wurtzite-phase AlN in which arsenic occupies 2.08% of the anion positions (Al48N47As periodic cell, no epitaxial constraint, relaxed lattice, free of domain walls) was studied in r2SCAN+rVV10, where its clamped-ion piezoelectric coefficient e33 equals -0.43 C m⁻², its ionic contribution to the piezoelectric coefficient e33 equals 1.95 C m⁻² and its C33 at fixed internal atomic coordinates equals 462 GPa.

Within r2SCAN+rVV10, wurtzite-phase GaN in which arsenic occupies 4.17% of the anion positions (Ga48N46As2 periodic cell, no epitaxial constraint, relaxed lattice, free of domain walls) is found to have a clamped-ion piezoelectric coefficient e33 of -0.85 C m⁻², an ionic contribution to the piezoelectric coefficient e33 of 1.64 C m⁻² and a C33 at fixed internal atomic coordinates of 446 GPa.

Within r2SCAN+rVV10, wurtzite GaN with Lu on 33.3% of the cation sites ((0001) film at +2% biaxial strain, one quasi-random Ga32Lu16N48 cell, single domain) is found to have a clamped-ion piezoelectric coefficient e33 of -0.67 C m⁻², an ionic contribution to the piezoelectric coefficient e33 of 2.98 C m⁻² and a C33 at fixed internal atomic coordinates of 337 GPa.

Within r2SCAN+rVV10, Hf0.5Zr0.5O2 (Pca2₁) doped with Sn at 6.25% of the cation sublattice (one Hf15Zr15Sn2O64 quasi-random supercell as a single-domain (111) film, equibiaxial strain of -2%, Voigt axes set with 1 on the long axis and 3 on the polarization vector counted from the fluorite structure) is found to have a clamped-ion piezoelectric coefficient e33 of 0.63 C m⁻², an ionic contribution to the piezoelectric coefficient e33 of -2.66 C m⁻² and a C33 at fixed internal atomic coordinates of 458 GPa.

N-doped Pca2₁ Hf0.5Zr0.5O2 with N substituting on 3.12% of the anion sublattice and compensating O vacancies on 1.56% of O sites (one Hf16Zr16O61N2 quasi-random supercell as a single-domain (001) film, equibiaxial strain of -2%, Voigt axes set with 1 on the long axis and 3 on the polarization vector counted from the fluorite structure) was studied in r2SCAN+rVV10 (remark: functionals disagree widely), where its clamped-ion piezoelectric coefficient e33 equals 0.65 C m⁻² and its ionic contribution to the piezoelectric coefficient e33 equals -1.22 C m⁻².